First-principles data

With r²SCAN ΔSCF, we obtain for a Zn atom (neighbours O at 1.91, 1.93 and 2.05 Å; H at 1.70 Å; nearest metal Zn at 2.52 Å; 1.7 Å from the defect) at an O vacancy holding one H (charge +1; as H on metal; the missing O was bonded to 1 In and 3 Zn; nearest metals Zn at 1.9 Å, Zn at 2.3 Å, Zn at 2.5 Å, In at 2.8 Å and Zn at 3.8 Å) in amorphous In-Ga-Zn oxide (In:Ga:Zn = 2:1:2) (remark: not checked against measurements; a learned potential made the glass; without the cell's charged background, about 0.2 eV higher per unit of positive charge) an EB(Zn 2p) − ⟨EB(Zn 2p, defect-free film)⟩ of 0.36 eV.
Calculations on a Zn atom (with a share of the trapped electrons; neighbours O at 1.89, 1.95 and 2.11 Å; nearest metal Ga at 2.45 Å; 1.95 Å from the defect) at an O vacancy (charge 0; the missing O was bonded to 1 In, 1 Ga and 2 Zn; nearest metals Ga at 1.3 Å, Zn at 1.8 Å, Zn at 1.9 Å, In at 2.4 Å and In at 3.3 Å) in In-Ga-Zn oxide (amorphous, 2:3:1 metal atomic ratio) with HSE06 ΔSCF on r²SCAN geometries (remark: not checked against measurements; a learned potential made the glass) yield an EB(Zn 2p) − ⟨EB(Zn 2p, defect-free film)⟩ of -0.01 eV.
With LAK ΔSCF on r²SCAN geometries, we obtain for a Zn atom (with a share of the trapped electrons; neighbours O at 2.02, 2.04 and 2.04 Å; nearest metal In at 2.57 Å; 2.3 Å from the defect) at interstitial H (charge -1; as a hydroxyl; nearest metals Zn at 2.3 Å, Ga at 2.3 Å, In at 2.5 Å, Ga at 2.8 Å and Ga at 3.0 Å) in amorphous In-Ga-Zn oxide (In:Ga:Zn = 1:4:1) (remark: not checked against measurements; a learned potential made the glass; metals trap two of the electrons, and in HSE06 such forms are almost never as stable as charge +1; without the cell's charged background, about 0.2 eV higher per unit of positive charge) an EB(Zn 2p) − ⟨EB(Zn 2p, defect-free film)⟩ of 0.04 eV.
Calculations on Zn_{Ga}–S_{As} in zinc-blende gallium monoarsenide in F-43m, No. 216 (charge 0, atom: Zn with 3 As at 2.43 Å and 1 S at 2.50 Å, part of the defect) with r²SCAN ΔSCF (remark: such values missed their lab check, which had only other elements; one k-point can split like atoms by about 0.3 eV) yield a Zn 2p binding energy minus that of zinc substituting for gallium in charge state -1 of 0.55 eV, a Zn 2p BE shift due to initial-state effects, relative to the Zn-on-Ga defect at q = -1 of 0.38 eV and a final-state relaxation contribution to the Zn 2p BE shift (reference: Zn on the Ga sublattice at charge -1) of 0.17 eV.
Calculations on a Zn atom (bonded to 3 O at 1.86 to 1.92 Å; 1.3 Å from the defect's centre; 1.5 Å into the amorphous In3GaZn2O8 from the interface) at an O vacancy with added 2 H (charge +4; 0.3 Å into the amorphous In3GaZn2O8 from the interface) in a stack of amorphous HfO2 on amorphous In3GaZn2O8 with HSE06 ΔSCF (remark: atoms' shifts narrowly missed their lab check; one small model of the interface; includes a wider rearrangement of the stack; the passivant doesn't stay bonded at the defect) yield a Zn 2p chemical shift from the average binding energy in the bulk-like region of the amorphous In3GaZn2O8 in the absence of the defect of 1.65 eV.
Calculations on a Zn atom (neighbours O at 1.94, 2.04, 2.11 and 2.43 Å; H at 1.75 Å; nearest metal In at 3.07 Å; 1.75 Å from the defect) at an O vacancy with one H 3.4 Å away (charge -1; as H on metal; the missing O was bonded to 3 In and 1 Zn; the metals nearest to the vacant site are In at 1.7 Å, In at 2.0 Å, In at 2.4 Å, In at 2.5 Å and Zn at 3.7 Å) in amorphous oxide of In and Zn in the atomic ratio 5:1 with LAK ΔSCF on r²SCAN geometries (remark: not checked against measurements; a learned potential made the glass; the structure isn't a minimum in HSE06; it may ionize in a larger cell; metals trap two of the electrons, and in HSE06 such forms are almost never as stable as charge +1; without the cell's charged background, about 0.2 eV higher per unit of positive charge) yield an EB(Zn 2p) − ⟨EB(Zn 2p, defect-free film)⟩ of 0.54 eV.
With PBEsol ΔSCF on HSE06 geometries, we obtain for a Zn atom (bonded to 4 O at 1.88 to 2.02 Å; 5.0 Å from the defect's centre; 6.9 Å into the amorphous InGaZn4O7 from the other interface) at N on O's site with added H (charge +6; 4.0 Å into the amorphous InGaZn4O7 from the interface) in a stack of a-HfO2/a-InGaZn4O7 stack (remark: atoms' shifts narrowly missed their lab check; one small model of the interface; includes a wider rearrangement of the stack; an unsure alignment; atoms move off their sites) a Zn 2p BE shift vs. the same atom without the defect of 0.10 eV, an initial-state contribution to the Zn 2p core-level shift relative to the same atom without the defect of 0.26 eV and a final-state contribution to the Zn 2p core-level shift relative to the same atom without the defect of -0.16 eV.
Calculations on a Zn atom (neighbours O at 1.87, 1.98, 2.08 and 2.11 Å; nearest metal Zn at 2.71 Å) in amorphous oxide of In and Zn in the atomic ratio 2:1 (defect-free quenched configuration #6) with r²SCAN ΔSCF (remark: not checked against measurements; a learned potential made the glass) yield an EB(Zn 2p) − ⟨EB(Zn 2p, defect-free film)⟩ of 0.23 eV.
With HSE06 ΔSCF on r²SCAN geometries, we obtain for a Zn atom (neighbours O at 1.98, 2.01, 2.10 and 2.38 Å; H at 1.78 Å; nearest metal Ga at 3.11 Å; 1.78 Å from the defect) at an O vacancy with one H 2.3 Å away (charge -1; as H on metal; the missing O was bonded to 1 In, 2 Ga and 1 Zn; the metals nearest to the vacant site are Ga at 1.6 Å, In at 1.7 Å, Ga at 2.5 Å, Zn at 2.6 Å and In at 3.7 Å) in amorphous In-Ga-Zn oxide (In:Ga:Zn = 1:2:1) (remark: not checked against measurements; a learned potential made the glass; metals trap two of the electrons, and in HSE06 such forms are almost never as stable as charge +1; without the cell's charged background, about 0.2 eV higher per unit of positive charge) an EB(Zn 2p) − ⟨EB(Zn 2p, defect-free film)⟩ of 0.19 eV.
Calculations on the metal atom (of those within 4 Å) whose 1s level changes most at an O vacancy (charge +2) in amorphous oxide of Ga and Zn in the atomic ratio 1:5 with LAK ΔSCF on r²SCAN geometries (remark: not checked against measurements; a learned potential made the glass; without the cell's charged background, about 0.2 eV higher per unit of positive charge; some sites include a lasting rearrangement of the glass) yield an average Zn 2p binding energy shift of the 18 Zn atoms coordinated by 3 O, with respect to the Zn average in the defect-free film of 0.98 eV and an average Zn 2p binding energy shift of the 5 Zn atoms coordinated by 4 O, with respect to the Zn average in the defect-free film of 0.39 eV.
With LAK ΔSCF on r²SCAN geometries, we obtain for a Zn atom (with a share of the trapped electrons; neighbours O at 1.95, 2.01 and 2.04 Å; nearest metal In at 2.60 Å; 4.8 Å from the defect) at interstitial H (charge -1; as a hydroxyl; nearest metals Ga at 2.5 Å, Zn at 2.7 Å, Ga at 2.8 Å, Zn at 2.9 Å and In at 2.9 Å) in In-Ga-Zn oxide (amorphous, 1:3:6 metal atomic ratio) (remark: not checked against measurements; a learned potential made the glass; metals trap two of the electrons, and in HSE06 such forms are almost never as stable as charge +1; includes a lasting rearrangement of the glass; without the cell's charged background, about 0.2 eV higher per unit of positive charge) an EB(Zn 2p) − ⟨EB(Zn 2p, defect-free film)⟩ of -0.02 eV.
Calculations on a Zn atom (bonded to 4 O at 1.84 to 2.13 Å; 5.4 Å from the defect's centre; 1.7 Å into the amorphous InGaZnO4 from the interface) at an O vacancy with added H (charge +3; 0.3 Å into the amorphous InGaZnO4 from the interface) in a stack of simulation model 2 of a non-crystalline SiO2 layer over non-crystalline InGaZnO4 with PBEsol ΔSCF on HSE06 geometries (remark: atoms' shifts narrowly missed their lab check; one small model of the interface; includes a wider rearrangement of the stack; atoms move off their sites; the passivant doesn't stay bonded at the defect) yield a Zn 2p BE shift vs. the same atom without the defect of 0.66 eV, an initial-state contribution to the Zn 2p core-level shift relative to the same atom without the defect of 0.97 eV and a final-state contribution to the Zn 2p core-level shift relative to the same atom without the defect of -0.31 eV.
Calculations on a Zn atom (with a share of the trapped electrons; neighbours O at 1.96 and 1.96 Å; nearest metal Zn at 2.37 Å; 4.57 Å from the defect) at interstitial H (charge -1; as a hydroxyl; nearest metals Zn at 2.4 Å, Zn at 2.4 Å, Ga at 2.5 Å, Zn at 2.9 Å and Zn at 3.1 Å) in amorphous oxide of Ga and Zn in the atomic ratio 1:2 with LAK ΔSCF on r²SCAN geometries (remark: not checked against measurements; a learned potential made the glass; metals trap two of the electrons, and in HSE06 such forms are almost never as stable as charge +1; includes a lasting rearrangement of the glass; without the cell's charged background, about 0.2 eV higher per unit of positive charge) yield an EB(Zn 2p) − ⟨EB(Zn 2p, defect-free film)⟩ of 0.54 eV.
With HSE06 ΔSCF on r²SCAN geometries, we obtain for a Zn atom (neighbours O at 1.96, 1.97, 2.04 and 2.05 Å; nearest metal Zn at 2.65 Å; 3.93 Å from the defect) at an O vacancy (charge +2; the missing O was bonded to 2 Ga and 1 Zn; nearest metals Ga at 3.0 Å, Zn at 3.0 Å, Ga at 3.0 Å, Ga at 3.0 Å and Ga at 3.7 Å) in amorphous oxide of Ga and Zn in the atomic ratio 1:1 (remark: not checked against measurements; a learned potential made the glass; includes a lasting rearrangement of the glass; without the cell's charged background, about 0.2 eV higher per unit of positive charge) an EB(Zn 2p) − ⟨EB(Zn 2p, defect-free film)⟩ of 0.14 eV.
With HSE06 ΔSCF on r²SCAN geometries, we obtain for a Zn atom (neighbours O at 1.92, 1.93, 1.94 and 2.05 Å; nearest metal Ga at 2.97 Å) in amorphous oxide of Ga and Zn in the atomic ratio 2:1 (defect-free quenched configuration #8) (remark: not checked against measurements; a learned potential made the glass) an EB(Zn 2p) − ⟨EB(Zn 2p, defect-free film)⟩ of -0.14 eV.
Calculations on a Zn atom (with a share of the trapped electrons; neighbours O at 2.03 and 2.10 Å; H at 1.58 Å; nearest metal Zn at 2.66 Å; 1.28 Å from the defect) at an O vacancy holding one H (charge -1; as H on metal; the missing O was bonded to 1 In and 3 Zn; nearest metals Zn at 1.3 Å, In at 2.0 Å, Zn at 2.1 Å, Zn at 2.3 Å and Zn at 3.1 Å) in amorphous oxide of In and Zn in the atomic ratio 1:3 with LAK ΔSCF on r²SCAN geometries (remark: not checked against measurements; a learned potential made the glass; it may ionize in a larger cell; metals trap two of the electrons, and in HSE06 such forms are almost never as stable as charge +1; without the cell's charged background, about 0.2 eV higher per unit of positive charge) yield an EB(Zn 2p) − ⟨EB(Zn 2p, defect-free film)⟩ of 0.36 eV.